Simulation summary

a free-standing (-101) film of 8 cation layers cut from monoclinic (P21/c) HfO2, with 3 NH3 taken up on each face per 35 Å² cell by r2SCAN+rVV10 (remark: not checked against measurements) → surface relaxation of the metal-layer spacing d_1,2 compared with the bulk crystal (first layer outermost, mean of both surfaces) -4.0 %, surface relaxation of the metal-layer spacing d_2,3 compared with the bulk crystal (first layer outermost, mean of both surfaces) 2.6 %, surface relaxation of the metal-layer spacing d_3,4 compared with the bulk crystal (first layer outermost, mean of both surfaces) 0.7 %, surface relaxation of the metal-layer spacing d_4,5 compared with the bulk crystal (first layer outermost, mean of both surfaces) 0.3 %
a free-standing (101) film of 6 cation layers cut from polar orthorhombic (Pca21) Hf0.5Zr0.5O2, polar axis c, Hf and Zr in alternate planes, 1×2 cell, with 1 × (O²⁻ added on the positive face and O²⁻ taken off on the negative face) per 74 Å² cell by r2SCAN+rVV10 (remark: not checked against measurements) → cation layer 1–2 spacing change vs. bulk (layer 1 at the positive polar face) -12.1 %, cation layer 2–3 spacing change vs. bulk (layer 1 at the positive polar face) 5.0 %, cation layer 3–4 spacing change vs. bulk (layer 1 at the positive polar face) -2.8 %, cation layer 4–5 spacing change vs. bulk (layer 1 at the positive polar face) 1.6 %, cation layer 5–6 spacing change vs. bulk (layer 1 at the positive polar face) -6.7 %
free-standing GeO2(101) thin film (rutile, P42/mnm, 6 cation layers), 2×1 supercell, 6 H2O adsorbed on each surface per 46 Å² cell by r2SCAN+rVV10 (remark: not checked against measurements) → surface relaxation of the metal-layer spacing d_1,2 compared with the bulk crystal (first layer outermost, mean of both surfaces) 0.6 %, surface relaxation of the metal-layer spacing d_2,3 compared with the bulk crystal (first layer outermost, mean of both surfaces) -0.1 %, surface relaxation of the metal-layer spacing d_3,4 compared with the bulk crystal (first layer outermost, mean of both surfaces) 0.0 %
free-standing (110) thin film of cubic zinc blende GaN (space group F-43m), 10 cation layers thick, Miller indices referred to a 4.5 × 4.5 × 4.5 Å cell, 2×2 surface cell, 3 H2O adsorbed per 57 Å² cell on each surface by r2SCAN+rVV10 (remark: not checked against measurements) → surface relaxation of the metal-layer spacing d_1,2 compared with the bulk crystal (first layer outermost, mean of both surfaces) 4.8 %, surface relaxation of the metal-layer spacing d_2,3 compared with the bulk crystal (first layer outermost, mean of both surfaces) -2.3 %, surface relaxation of the metal-layer spacing d_3,4 compared with the bulk crystal (first layer outermost, mean of both surfaces) 0.9 %, surface relaxation of the metal-layer spacing d_4,5 compared with the bulk crystal (first layer outermost, mean of both surfaces) -0.7 %, surface relaxation of the metal-layer spacing d_5,6 compared with the bulk crystal (first layer outermost, mean of both surfaces) 0.4 %